Calculated properties

[HSE06 on r2SCAN geometries] a-InGaZnO₄ (cooling rate 270 K/ps), O atom (bonded to 1 In, 1 Ga and 1 Zn at 1.83 to 2.17 Å), non-defective cell, melt-quench realization 1 (remark: such values missed their lab check; a learned potential made the glass): ¹⁷O quadrupolar coupling constant C_Q = 3.77 MHz